{"compound": "FeIr2Ni8", "space_group": "C2/m", "method": "HSE06 hybrid DFT", "magnetic moment [μ_B/atom]": 1.03}
{"compound": "BaLaFeO4", "space_group": "#107", "system": "(100) slab, 3.8 Å film", "method": "HISS", "magnetic moment [μ_B/atom]": 0.71}
{"compound": "Zr5RuFe4", "space_group": "#123", "system": "(101) slab, 6.2 Å film", "method": "HSE06 hybrid DFT", "magnetic moment [μ_B/atom]": 0.56}
{"compound": "Co2Se3", "system": "slab cut parallel to the (0001) plane, about 10 Å thick, with Fe for the outermost Co", "method": "GGA-PBEsol", "magnetic moment [μ_B/atom]": 0.11}
{"compound": "CoPt5", "system": "slab cut parallel to the (110) plane, about 8 Å thick ({100} on the underlying cubic axes), with Ni for the outermost Co", "method": "r2SCAN meta-GGA", "magnetic moment [μ_B/atom]": 0.47}
{"compound": "CeTiGe", "space_group": "#139", "system": "(100) slab, 4.0 Å film", "method": "GGA-PBEsol", "magnetic moment [μ_B/atom]": 0.65}
{"compound": "MnRhCoSi", "space_group": "#216", "system": "(110) slab, 6.1 Å film", "method": "GGA-PBEsol", "magnetic moment [μ_B/atom]": 1.05}
{"compound": "TaCo2Ni", "system": "(100) film, about 9 Å thick", "method": "r2SCAN meta-GGA", "magnetic moment [μ_B/atom]": 0.67}
{"compound": "Co2Ni3", "space_group": "I4/mmm", "method": "GGA-PBEsol", "remark": "doubtful: it relaxed to a cell whose proportions differ from the given one's by over 8%", "magnetic moment [μ_B/atom]": 1.04}
{"compound": "Ta2Co6B", "space_group": "#225", "system": "(111) slab, 4.2 Å film", "method": "GGA-PBEsol", "magnetic moment [μ_B/atom]": 0.32}
{"compound": "Ba2Sr2Ir2O9", "space_group": "P-3m1", "method": "GGA-PBEsol", "magnetic moment [μ_B/atom]": 0.26}
{"compound": "Sr2CuOsO6", "space_group": "#87", "method": "HISS", "magnetic moment [μ_B/atom]": 0.30}